Simulation summary

Task: estimate the r²SCAN result for Fᵢ in cubic boron nitride (charge state -1).
Answer: on-site IFC of F (isotropic) 30.5 eV/Å²